When trigonal TiCu3P2 [P-3m1] is calculated with r2SCAN+rVV10, the formation energy from the elements is -0.31 eV atom⁻¹. When triclinic Al2NbVTe6 [P-1] is calculated with r2SCAN+rVV10, the energy above the lowest-energy combination of other phases is 43 meV per atom and the DOS at EF is 0.21 per eV per atom. We ran r2SCAN on monoclinic V2NiH6 [P21/m] and found that its net spin moment is 0.00 Bohr magnetons per atom. We ran r2SCAN on hexagonal Mg3SbN [P63/mmc] and found that its calculated density is 3.88 g/cm³, its E_coh is 3.09 eV atom⁻¹ and its DOS at EF is 0.118 per eV per atom. We ran r2SCAN+rVV10 on PdTe4 [C2/m] and found that its atomic volume is 26.8 Å³/atom. When monoclinic Bi4TeS5 [P21/c] is calculated with r2SCAN+rVV10, the formation energy from the elements is -0.40 eV atom⁻¹. When rhombohedral Ba2V3(BF4)F18 [R3] (start: r²SCAN) is calculated with G₀W₀@r2SCAN, the minimum direct G0W0 band gap (r2SCAN starting point) is 8.04 eV and the lowest direct bandgap relative to the fundamental bandgap (one-shot GW from r2SCAN) is 0.00 eV. We ran r2SCAN on tetragonal Ti2In4Sn [P4/mbm] and found that its formation energy from the elements is -0.25 eV atom⁻¹. We ran r2SCAN on orthorhombic W3MnRh4 [Pmm2] and found that its net spin moment is 0.00 Bohr magnetons per atom. We ran r2SCAN on the (10-13) surface of wurtzite AlAs [P63mc] and found that its specific surface energy is 0.97 J/m^2. When V9InSn2 [Cmcm] is calculated with PBEsol, the formation energy from the elements is -0.04 eV atom⁻¹. When the rhombohedral HfTi2C2(01-15) surface [R-3m] is calculated with r2SCAN, the specific surface energy is 2.04 J/m^2. We ran r2SCAN on tetragonal Mg5Ni3O8 [I4/mmm] and found that its calculated density is 4.79 g/cm³, its energy above the lowest-energy combination of other phases is 4 meV per atom and its E_coh is 5.14 eV atom⁻¹. When monoclinic Sb2SiS6 [C2/c] is calculated with r2SCAN+rVV10, the theoretical difference between the minimum direct gap and the fundamental band gap of the freestanding monolayer is 0.34 eV, the monolayer ionization potential is 6.16 eV, the vacuum level offset ΔE_vac between the two sides of an isolated layer is 0.00 eV, the theoretical bulk-to-monolayer band-gap widening is 0.59 eV and the net sheet magnetisation of a free-standing layer is 0 μB per nm². We ran r2SCAN+U on orthorhombic BaNi2HfO6 [Pmm2] and found that its largest site-resolved magnetic moment is 0.98 μB, its magnetisation μ0M is 0.00 T and its E(lowest non-FM order) − E(FM) is -66 meV per magnetic atom. We ran HSE06 on BaMnFe3O7 [C2] and found that its theoretical smallest direct gap is 2.89 eV, its calculated density is 4.95 g/cm³ and its energy above the lowest-energy combination of other phases is 8 meV per atom. We ran r2SCAN on rhombohedral YMn3O5 [R3m] and found that its modulus of rigidity (G) is 45 GPa and its Young's modulus is 123 GPa. We ran r2SCAN+rVV10 on zinc-blende GeC and found that its formation energy from the elements is 0.34 eV atom⁻¹. When monoclinic Y5Ni2 [C2/c] is calculated with r2SCAN, the modulus of rigidity (G) is 18 GPa and the Young's modulus is 48 GPa. When tetragonal Mn2SiO4 [I4/mmm] is calculated with r2SCAN, the calculated density is 5.01 g/cm³, the energy above the lowest-energy combination of other phases is 268 meV per atom and the E_coh is 5.36 eV atom⁻¹. Experimentally, Mn2SiO4 (tephroite (olivine type), Pnma) has a density of 4.1545 g/cm³ (298 K, X-ray density, X-ray diffraction). When orthorhombic Zn3SnO5 [Pbcm] is calculated with r2SCAN+rVV10, the net spin moment is 0.00 Bohr magnetons per atom. We ran r2SCAN on Y3Co13Al2 [Cmmm] and found that its calculated density is 7.06 g/cm³, its energy above the lowest-energy combination of other phases is 21 meV per atom, its E_coh is 4.69 eV atom⁻¹ and its DOS at EF is 0.68 per eV per atom. When tetragonal Mn2Co4GeAs [P4/mmm] is calculated with r2SCAN, the calculated density is 8.82 g/cm³, the energy above the lowest-energy combination of other phases is 18 meV per atom, the E_coh is 4.26 eV atom⁻¹ and the DOS at EF is 0.24 per eV per atom. We ran r2SCAN+U on monoclinic NiInGaO4 [C2/c] and found that its atomic volume is 11.4 Å³/atom.